Calculated properties

r²SCAN run on 211 MAX phase AlTa2C, -1% biaxial strain in the (11-20) plane finished: out-of-plane strain ε_⊥ for the (11-20) orientation = 0.736 %
r²SCAN run on LaK2RbCl6 in R3, +4.5% uniaxial strain along [0001], other dimensions held finished: lowest zone-center optical phonon frequency (negative if imaginary) = 51.29 cm-1, ε_∞ (isotropic average) = 2.266, mean long-wavelength refractive index = 1.506, optical birefringence (extraordinary minus ordinary) = -0.001
r²SCAN run on In7As5Sb2 in I-4m2 finished: atomic volume = 30 Å^3/atom
RPA@r2SCAN run on TaAlC2 in P4/mmm (remark: doubtful: it includes the strain energy of another functional's geometry) finished: formation enthalpy = -0.2 eV/atom
PBEsol run on Mo6AlGe in Pm-3 finished: compression modulus = 250 GPa
LDA run on Ag2BeSiSe4 in I-4 finished: atomic volume = 21 Å^3/atom
PBEsol run on PdNbSi in P6_3/mmc finished: atomic volume = 15 Å^3/atom
r²SCAN run on ZrHfCa2Sb4 in P2/m finished: atomic volume = 28 Å^3/atom
DD-RSH-CAM run on Mg3Rb2CsH9 in R3m finished: calculated band gap = 5.1 eV
Stillinger-Weber (force field) run on Hg3CdZnSTe4 in Cm finished: atomic volume = 31 Å^3/atom
PBEsol run on GaZn2YMg in I-4m2 finished: lowest zone-center optical phonon frequency (negative if imaginary) = 98.90 cm-1
MACE-MPA-0 (machine-learned potential) run on hexagonal tricobalt nitride finished: atomic volume = 9 Å^3/atom
PBEsol run on TiRu4Al3 in P4/mmm finished: calculated band gap = 0.0 eV
PBEsol+D3(BJ) run on GaInCu2S4 in I-42m finished: atomic volume = 19 Å^3/atom
AM05 run on Ru3W in Pm-3m (remark: without LO-TO splitting) finished: highest phonon wavenumber at q = 0 (without LO–TO splitting) = 197 cm-1
PBEsol run on PdLiP in F-43m finished: room-temperature resistivity = 15 μΩ-cm